Calculated properties

| Formula | Space group | Case | Theory | Remark | Result |
|---|---|---|---|---|---|
| rhombohedral WNb$_2$Hf$_2$C$_5$ | R3m, #160 | 20% unlike-species pairs, R3m ordering | OFR2 | - | density of states within about 0.4 eV of the Fermi level 0.290 states/eV per atom |
| tetragonal Pt$_{10}$SnTiP$_2$ | I4/mmm, #139 | - | DFT-HSE06 | - | density of states within about 0.4 eV of the Fermi level 0.345 states/eV per atom |
| AgAlMo8Nb4Ti2 | C2/m | -0.8% axial strain in the [100] direction | DFT-PBEsol | - | density of states within about 0.4 eV of the Fermi level 0.970 states/eV per atom; energy relative to the unstrained cell 0.783 meV/atom; uniaxial stress, positive in tension -1.852 GPa |
| orthorhombic Al$_2$Ni$_2$Pd$_2$TiHf | Pmn2$_1$, #31 | (001)-plane biaxial strain: +1% | DFT-PBEsol | - | density of states within about 0.4 eV of the Fermi level 0.682 states/eV per atom; energy relative to the unstrained cell 1.110 meV/atom; mean in-plane stress, positive in tension 1.606 GPa |
| Rh5Fe | P4/mmm | - | HSE03 | - | density of states within about 0.4 eV of the Fermi level 0.830 states/eV per atom; largest spin moment on one atom 3.544 μB |
| tetragonal NiPd$_2$Sc | P4/mmm, #123 | ISPIN = 1 | DFT-r2SCAN | - | density of states within about 0.4 eV of the Fermi level 0.874 states/eV per atom |
| monoclinic Pd$_3$Co$_8$ | C2/m, #12 | - | DFT-r2SCAN | - | density of states within about 0.4 eV of the Fermi level 0.771 states/eV per atom; spin polarisation near the Fermi level -69.48 %; largest spin moment on one atom 2.013 μB |
| orthorhombic RuUB$_4$ | Cmmm, #65 | +3% [001] uniaxial strain, lateral dimensions fixed | rev-vdW-DF2 | - | density of states within about 0.4 eV of the Fermi level 1.036 states/eV per atom |
| monoclinic Ga$_9$Mn$_3$Y | C2/m, #12 | - | DFT-r2SCAN | - | density of states within about 0.4 eV of the Fermi level 0.428 states/eV per atom; spin polarisation near the Fermi level -25.87 %; largest spin moment on one atom 3.236 μB |
| RhSn2 | Cmce | -1% uniaxial strain along [100] | DFT-r2SCAN | doubtful: the average over energy may be far from the value at the Fermi level itself, and can even change the other way | density of states within about 0.4 eV of the Fermi level 0.356 states/eV per atom |
| orthorhombic WNb | Cmmm, #65 | - | MS2 | - | density of states within about 0.4 eV of the Fermi level 0.724 states/eV per atom |
| orthorhombic InCo$_6$Fe$_5$ | Immm, #71 | (001)-plane biaxial strain: -0.8% | DFT-HSE06 | - | density of states within about 0.4 eV of the Fermi level 0.141 states/eV per atom; spin polarisation near the Fermi level 60.09 %; largest spin moment on one atom 3.253 μB |
| Nb5CrN6 | C2/m | - | DFT-HSE06 | not the ground state | density of states within about 0.4 eV of the Fermi level 0.311 states/eV per atom; spin polarisation near the Fermi level 3.13 %; largest spin moment on one atom 2.545 μB |
| Au6Ge5 | C2/m | on the lattice of Au6Sn5 | HSEsol | - | density of states within about 0.4 eV of the Fermi level 0.360 states/eV per atom |
| ZrMoSn2S8 | C2/m | +1.2% uniaxial strain along [100] | DFT-PBEsol | - | density of states within about 0.4 eV of the Fermi level 0.461 states/eV per atom; energy relative to the unstrained cell 0.557 meV/atom; uniaxial stress, positive in tension 0.794 GPa |
| Nb3GeO6 | P6322 | +0.8% biaxial strain in the (0001) plane | DFT (LDA) | - | density of states within about 0.4 eV of the Fermi level 0.430 states/eV per atom |